Calculated properties

extra Ga atom at an interstitial site near the amorphous Al2O3/amorphous InGaZn4O7 interface, depth 1.0 Å in amorphous InGaZn4O7 measured from interface 1, bonds to 5 O in the +3 charge state and to 3 O and 1 Zn in the +1 state by TASK (remark: one site in one model; includes a wider rearrangement of the stack; the defect moves or rebonds away from this site; the same calculation in HSE06 missed its lab check) => defect effective U parameter centered on charge state +2 -1.72 eV
Al (Fm-3m, No. 225), vacancy-mediated migration of Fe, substitutional on the Al site, paired with V_Al by optB86b-vdW on r2SCAN geometries (remark: not checked against measurements) => activation energy for migration in three dimensions 1.26 eV, highest saddle-point energy for solute jumps, relative to the most stable solute–vacancy pair 1.26 eV, binding energy of the solute–vacancy pair (positive values mean binding) -0.01 eV
Ir(111) slab with a p(2×2) array of O adatoms in threefold fcc positions (¼ monolayer), C atom (bonded to 3 F, and to O of the surface) of intact adsorbed CF3, adsorption density 0.98 nm⁻² by r2SCAN+rVV10 (remark: a bond of the surface opens) => min. C-F bond distance 1.32 Å, maximum bond distance r_max(C–F) 1.46 Å, distance from adsorbate C to the bonded surface O atom 1.27 Å, height relative to the topmost heavy atom of the surface before adsorption 1.5 Å
the reaction Ru(CH2CHCHCH2)(PhEt)* → Ru(CH2CHCHCH2)* + PhEt* on Ru(10-15) precovered with 5.9 CO per nm², 1.69 nm² cell, PhEt: ethylbenzene by harmonic transition-state theory on rev-vdW-DF2 (remark: this method missed its lab check on clean surfaces' barriers; an adsorbed state may be short-lived; the saddle is mainly another motion than the bond's breaking; may be too fast, as any rise to the separated fragments isn't counted) => 200 °C forward rate constant, log10(k/s⁻¹) 10.6, 300 °C forward rate constant, log10(k/s⁻¹) 10.8, 400 °C forward rate constant, log10(k/s⁻¹) 11.0